| Formula | Symmetry | Method | Result |
|---|---|---|---|
| AgSn4 | P4/nbm | DFT-r2SCAN | unscreened intraband plasma energy 6.61 eV; position of the lowest plasmon resonance 12.98 eV; plasmonic quality factor −ε_1/ε_2 at 633 nm 1.0; solar absorptance of an opaque sample 21 %; luminous transmittance T_lum for a 10 nm thin film 16 %; width of the energy range where the principal components of Re ε differ in sign 0.00 eV |
| SrAgCu2F8 | I-4 | r2SCAN+U | spin splitting between the valence band edges 0.09 eV; spin splitting between the conduction band edges 1.88 eV |